Simulation summary

Mn incorporated on the Zn sublattice (MnZn) in GaInO4Zn (space group R3m) (ordered model, charge +1, 4 unpaired electrons, no free-carrier scattering, 1e20 defects/cm³) was studied in HSE06 (partly with r²SCAN force constants) + T-matrix and Boltzmann transport (remark: the same calculation in r2SCAN missed its lab check on dopants that give free carriers; the defect's scattering is probably a little low; leaves out scattering by the defect's spin or reorientation; the real, disordered material conducts heat much less well), where its κ_lat perpendicular to c at 300 K equals 25.0 W m-1 K-1 and its lattice contribution to the thermal conductivity in the c direction at 300 K equals 16.8 W m-1 K-1.
Interstitial Si (Si_{i}) in c-In2O3 (charge +4, no free-carrier scattering) was studied in HSE06 (partly with r²SCAN force constants) + T-matrix and Boltzmann transport (remark: the same calculation in r2SCAN missed its lab check on dopants that give free carriers; the defect's scattering is probably a little low; rough, as it's largely extrapolated to long waves), where its lattice thermal conductivity at 300 K for a defect concentration of 1 × 10²¹ cm⁻³ equals 3.99 W m-1 K-1.